DFT results

When tetragonal BaAu$_{2}$ZnAl [No. 119] is calculated with DFT-r2SCAN, the quadrupole coupling size (Zn) is 7.81 MHz, the highest NQR line (Zn) is 2.34 MHz, the field gradient Vzz (Al) is -1.13 ×10²¹ V/m², the field gradient's asymmetry (Al) is 0.00, the quadrupole coupling size (Al) is 4.01 MHz and the highest NQR line (Al) is 1.20 MHz. When tetragonal Ca$_{5}$MgZn$_{2}$ [No. 140] is calculated with DFT-r2SCAN, the quadrupole coupling size (Zn) is 8.24 MHz and the highest NQR line (Zn) is 2.46 MHz.